First-principles data

Calculations on Ni9Cu2Zn (P4/mmm) with r2SCAN yield an interband imaginary permittivity ε″ at 3 eV of 9.8 and an interband imaginary permittivity ε″ at 5 eV of 7.4.